We ran WC on Mo3WN2 (Imm2) and found that its theoretical E_gap is 0.00 eV.
When AlRuNbTi (F-43m) is calculated with revTPSS, the theoretical E_gap is 0.00 eV.
We ran HSE06@PBE on trigonal selenium (P3_221) (under an applied pressure of 6 GPa) and found that its theoretical E_gap is 0.72 eV. As measured, Se (gray, helical chains, P3121) at ambient pressure has a band gap of 1.84 eV.
We ran PBE0 on Al2InAs3 (P3m1) (uniaxial ε_[0001] = +2.4%, ε_⊥ = 0) and found that its theoretical E_gap is 2.05 eV.
We ran HSE06@PBE on MgCdHgSe3 (P3m1) (+1.6% biaxial strain in the (11-20) plane, other dimensions held) and found that its theoretical E_gap is 0.93 eV.
We ran r2SCAN+D3(BJ) on Al2PAs (P-4m2) and found that its theoretical E_gap is 1.58 eV.
We ran mBJ on PbHfO2S (Pmm2) (at 16 GPa) and found that its theoretical E_gap is 1.90 eV.
We ran HSE06@PBE on BaSrZr2O6 (P4/mmm) and found that its theoretical E_gap is 5.05 eV.
We ran DFT-LDA on Zr2GeSiO8 (Cmmm) and found that its theoretical E_gap is 1.10 eV.
When wurtzite AlSb (P63mc) is calculated with DFT (PBE), the theoretical E_gap is 0.95 eV. Experiment gives AlSb (sphalerite, F-43m) a band gap of 1.6 eV (298 K).
When CuAu-I ordered InGaAs2 (P-4m2) (+0.8% biaxial strain in the (001) plane) is calculated with DFT-LDA, the theoretical E_gap is 0.00 eV. Measurements on Ga0.5In0.5As (alloy, F-43m) find a band gap of 0.72 eV (polycrystal, 300 K, direct, n = 5e16 to 2.5e18 cm-3, photoconductivity).
We ran DFT (PBEsol) on calcite-type cadmium carbonate and found that its theoretical E_gap is 2.76 eV.
We ran MS2 on ZrHf (Cmmm) and found that its theoretical E_gap is 0.00 eV.
When Si5C3Ge2 (Imm2) (under an applied pressure of 6 GPa) is calculated with DFT-LDA, the theoretical E_gap is 0.00 eV.
When rutile tin dioxide (under uniaxial strain of -1% in the [001] direction) is calculated with HSE06@PBE, the theoretical E_gap is 2.79 eV. Experimentally, unstrained SnO2 (tetragonal, P42/mnm) has a band gap of 3.6 eV.
We ran DFT (PBE) on GeSi3O8 (C2) (+2% biaxial strain in the (100) plane) and found that its theoretical E_gap is 5.00 eV.